DFT results

With DFT (r2SCAN), we obtain for SnSb [P6/mmm] a lowest optical phonon at the zone centre (negative if imaginary) of 32.00 cm⁻¹.